Simulation summary

formula & symmetry & theory & speed of sound (shear waves, polycrystal) [km s⁻¹] & Debye temperature (elastic) [K] \\
\hline
Ba2BiAs5 & Cm & MACE-MPA-0 (machine-learned potential) & 1.629 & 174.4 \\
Zr2NiPt & Pmc21 & DFT (PBEsol) & 2.005 & 259.4 \\
YbPd2Pt & P4/mmm & DFT (PBEsol) & 2.036 & 267.1 \\
PdPt2AgO6 & Cmmm & MACE-MPA-0 (machine-learned potential) & 2.338 & 340.5 \\
Ti2Pt2CoCu3 & Pm & EAM (force field) & 1.804 & 254.7 \\
Co4Al2SiGe3 & Cm & PET-OMat-S (machine-learned potential) & 3.251 & 455.1 \\
Sr3Zn6Ga3PbGe2 & Fmm2 & PET-OMAD-S (machine-learned potential) & 2.158 & 260.8 \\
Pd2PtNi5 & Cmmm & EAM (force field) & 2.188 & 317.2 \\
ordered Li2MgSnSe0.5S3.5 & P1 & SevenNet-0 (machine-learned potential) & 2.283 & 265.9 \\
Ti3Co2Ni & C2/c & MACE-MPA-0 (machine-learned potential) & 2.490 & 351.2 \\
ordered Hf0.5Zr1.5Ni2Au & Amm2 & PET-OMat-S (machine-learned potential) & 2.278 & 299.4 \\
ordered AgAlSTe0.5Se0.5 & P1 & PET-OMat-S (machine-learned potential) & 2.038 & 233.8 \\